Q: What does r2SCAN+rVV10 give for a surface O atom (bonded to Zn and Ga, and to Si of the adsorbate; 0.4 Å below the adsorbate-free surface's top heavy atom) beside reacted SiH(NMe2)3 (split into C6H18N3Si (on O) and H (on Ga)) on a-InGaZnO₄ (6.9 OH/nm²) (coverage 0.86 × 10¹⁴ cm⁻²) (remark: one small patch, and a learned potential made the glass; the surface is metastable, as it has a lower form; other products may be lower)?
A: The bond length O-Zn is 1.95 Å, the bond length O-Ga is 2.08 Å and the bond length O-Si (to the adsorbate) is 1.65 Å.